Calculated properties

Within LDA, Au-site Hg in CuAuK<sub>4</sub>As<sub>2</sub> (C2/m, #12) (1 in 4) (remark: doubtful) is found to have a total spin moment m<sub>s</sub> of the cell of 0.490 μ_B and a largest atomic spin magnetic moment of 0.049 μ_B.

Within PBEsol, a neutral N vacancy defect (next to 3 Al and 1 In) in AlInN<sub>2</sub> (P3m1, #156) (36-atom cell) (remark: doubtful) is found to have a total spin moment m<sub>s</sub> of the cell of 0.389 μ_B and a largest atomic spin magnetic moment of 0.011 μ_B.

A neutral In vacancy (site 3 of 5) in In5Ga2P3As4 (Cm) (42-atom cell) was studied in AM05 (remark: doubtful: the moment doesn't fit the electron count, so bands are partly filled on this k-mesh), where its total spin moment m<sub>s</sub> of the cell equals 0.548 μ_B and its largest atomic spin magnetic moment equals 0.158 μ_B.

Within vdW-DF-cx, C-site N in LiCO<sub>2</sub> (P2<sub>1</sub>/c, #14) (1 in 8) is found to have a total spin moment m<sub>s</sub> of the cell of 1 μ_B and a largest atomic spin magnetic moment of 0.261 μ_B.

Within revTPSS, neutral interstitial Cu in MnKSbCl<sub>6</sub> (P312, #149) (27-atom cell) is found to have a total spin moment m<sub>s</sub> of the cell of 14 μ_B and a largest atomic spin magnetic moment of 4.484 μ_B.

Within PBEsol, a neutral O vacancy defect (3-fold site) in AgNaN<sub>2</sub>O<sub>4</sub> (Fdd2, #43) (32-atom cell) is found to have a total spin moment m<sub>s</sub> of the cell of 1.999 μ_B.

Cu-site P in copper metasilicate (Pmma, #51) (1 in 6) was studied in r²SCAN+D3(BJ) (remark: not the ground state), where its total spin moment m<sub>s</sub> of the cell equals 4 μ_B and its largest atomic spin magnetic moment equals 0.713 μ_B.

Mg-site Cr in bridgmanite (magnesium metasilicate) (Pnma, #62) (1 in 8) was studied in PBEsol, where its total spin moment m<sub>s</sub> of the cell equals 4 μ_B and its largest atomic spin magnetic moment equals 3.610 μ_B.